Calculated properties

Within optB88-vdW, Sc₄In₃N₇ in C2/m, #12 (uniaxially strained by -2% along [010]) is found to have a hole mass (harmonic mean over directions) of 0.476 m_e. Within rev-vdW-DF2, lithium hydroxide in P4/nmm, #129 (biaxial ε∥ = +2%, (001) plane) is found to have a hole mass (harmonic mean over directions) of 1.899 m_e, an energy relative to the unstrained cell of 1.253 meV/atom and a mean in-plane stress, positive in tension of 1.473 GPa. lithium indium telluride in I4/mcm, #140 was studied in DFT-PBEsol, where its hole mass (harmonic mean over directions) equals 0.431 m_e. Within PBE+D3(BJ), YTaBr₇Cl in P1, #1 (biaxial ε∥ = -1.2%, (100) plane) (remark: doubtful) is found to have a hole mass (harmonic mean over directions) of 2.068 m_e. Within DFT-PBE, TiBi2S6 in Fdd2 is found to have a hole mass (harmonic mean over directions) of 0.725 m_e. Within revPBE, cesium sodium yttrium chloride in Fm3̄m, #225 (P = 1.5 GPa) (remark: doubtful) is found to have a hole mass (harmonic mean over directions) of 1.720 m_e. Within revPBE, a sheet of GeSe (on the lattice of GeS) is found to have a hole mass (harmonic mean over directions) of 0.184 m_e. PbSc2SnO6 in R32 was studied in DFT-PBEsol, where its hole mass (harmonic mean over directions) equals 3.163 m_e. Within DFT-r2SCAN, CdZnIn₄O₈ in F4̄3m, #216 (remark: doubtful) is found to have a hole mass (harmonic mean over directions) of 2.813 m_e. griceite (lithium fluoride) (uniaxially strained by -0.8% along [001]) was studied in DFT (LDA) (remark: doubtful), where its hole mass (harmonic mean over directions) equals 2.353 m_e. SrBiSbO₆ in P312, #149 was studied in DFT-PBE, where its hole mass (harmonic mean over directions) equals 3.928 m_e. hexagonal tungsten disilicide (biaxial ε∥ = -4.5%, (0001) plane) was studied in DFT-PBE, where its hole mass (harmonic mean over directions) equals 0.678 m_e, its energy relative to the unstrained cell equals 83.50 meV/atom and its mean in-plane stress, positive in tension equals -23.95 GPa.